Computed values

compound & system & method & remark & result \\
\hline
gaseous Pd(allyl) & name: (allyl)palladium & ωB97X-D3(BJ) & - & minimum Pd–C distance between central atom and ligand 2.115 Å; longest centre–ligand distance r_max(Pd–C) 2.251 Å \\
gaseous Pd(allyl)⁻ & singlet, rearranged, anion of: (allyl)palladium & ωB97X-D3(BJ) & - & d_min(Pd–C) 2.043 Å \\
gaseous Pd(iPrCp)2 & - & PBE0-D3(BJ) & a ground state's spin is unsure & smallest Pd-C interatomic distance, central atom to ligand 2.348 Å; d_max(Pd-C), center to ligand 2.377 Å; q(Pd) of the central atom, IAO 0.82 e; central-atom Pd charge from Bader charge analysis 0.50 e \\
gaseous PdCp(OH)⁻ & doublet, anion of: (cyclopentadienyl)(hydroxo)palladium & ωB97X-D3(BJ) & - & minimum Pd–C distance between central atom and ligand 2.206 Å; longest centre–ligand distance r_max(Pd–C) 3.010 Å; R_Pd–O 2.017 Å; ∠Cp–Pd–O 158 ° \\
gaseous PdMe2(cod) & cod: 1,5-cyclooctadiene & PBE0-D3(BJ) & - & smallest Pd-C interatomic distance, central atom to ligand 2.043 Å; d_max(Pd-C), center to ligand 2.299 Å; q(Pd) of the central atom, IAO 0.63 e; central-atom Pd charge from Bader charge analysis 0.37 e \\
gaseous Pd(allyl)(OH) & name: (allyl)(hydroxo)palladium & ωB97X-D3(BJ) & - & minimum Pd–C distance between central atom and ligand 2.051 Å; longest centre–ligand distance r_max(Pd–C) 2.136 Å; R_Pd–O 1.938 Å; O-Pd-allyl angle 159 degrees \\
gaseous Pd(MeCp)(allyl) & - & PBE0-D3(BJ) & - & smallest Pd-C interatomic distance, central atom to ligand 2.066 Å; d_max(Pd-C), center to ligand 2.407 Å; q(Pd) of the central atom, IAO 0.71 e; central-atom Pd charge from Bader charge analysis 0.36 e \\
gaseous Pd(CO)3⁺ & doublet, cation of: tricarbonylpalladium & ωB97X-D3(BJ) & - & minimum Pd–C distance between central atom and ligand 2.065 Å; longest centre–ligand distance r_max(Pd–C) 2.103 Å; smallest angle subtended at palladium by two bonded carbon atoms 97 °; widest angle at palladium between two Pd–C bonds 166 ° \\